Compound  Symmetry  Method  Remark  Result
Nb(100) (Im-3m)/KO(010) (Cmce), fit 4  -  r²SCAN+rVV10  this method failed a lab check: work of separation  work of separation 4.08 J/m²
LaTi gate electrode on a-Al2O3  -  DFT-r2SCAN  a learned potential made the glass; this method failed a lab check: effective work function on HfO₂  effective work function 3.33 eV
YOBr/CdPSe3 bilayer  -  r²SCAN+rVV10 with HSE06 band edges  -  electron barrier from the lower sheet into the upper 1.71 eV
BaAu2GeSe4  I222, No. 23  r²SCAN+rVV10  -  formation energy -0.8 eV per atom
WSeTe on ZrSe2  -  HSE06 with r²SCAN's spin-orbit shift  unreliable, as it has next to no gap  computed lower sheet's gap 1.08 eV; computed upper sheet's gap 1.49 eV
BaO(100) (Fm-3m)/Cu3TaSe4(110) (P-43m) stack, fit 2  -  r²SCAN+rVV10 with HSE06 band edges  -  valence offset (film less substrate) -0.481 eV; conduction offset (film less substrate) 0.352 eV
CuIn3P2S2  P-4m2, No. 115  DFT-r2SCAN  -  density 4.73 g/cm³; energy above competing phases 15 meV/atom; cohesive energy 3.46 eV/atom
R-3m B6O(0001) on P63/mmc WS2(0001)  -  r²SCAN+rVV10 with HSE06 band edges  -  valence offset (film less substrate) -2.11 eV; conduction offset (film less substrate) -0.807 eV
La2O3(0001) (P-3m1)/InGaO3(0001) (P6_3/mmc)  -  r²SCAN+rVV10  -  work of separation 1.16 J/m²; shortest distance across 1.84 Å; interface dipole 0.633 eV
Pnma PdSi(111) on Fm-3m CaO(100), fit 2  -  r²SCAN+rVV10  -  shortest distance across 1.74 Å; interface dipole 3.22 eV
NiSb2(110) (Pnnm)/BaMgF4(010) (Cmc2_1)  -  r²SCAN+rVV10  this method failed a lab check: work of separation  work of separation 0.296 J/m²
P63mc MoN(10-10) on I4mm BaSrTi2O6(110) [perovskite (100)]  -  r²SCAN+rVV10 with HSE06 band edges  this method failed a lab check: a barrier's change between two metals on one substrate  electron barrier 0.388 eV; hole barrier 2.92 eV
Ti3NbC4  Pm-3m, No. 221  DFT-r2SCAN  -  volume 10 Å³ per atom
InGaAs2(001)–CoSi2 interface  -  r²SCAN with HSE06 band edges  this method failed a lab check: a barrier's change between two contacts on one III–V crystal; this method failed a lab check: a barrier's change between two nitrides or other such compounds on Si or Ge  electron barrier 0.0399 eV; hole barrier 0.479 eV
Rh(111)/GaSe monolayer  -  r²SCAN+rVV10 with HSE06 band edges  this method failed a lab check: a barrier's change between two contacts, against spectra  electron barrier 1.10 eV; hole barrier 1.89 eV
GeI2 on MoS2  -  r²SCAN+rVV10 with HSE06 band edges  this method failed a lab check: barrier for holes  hole barrier from the lower sheet into the upper 0.0322 eV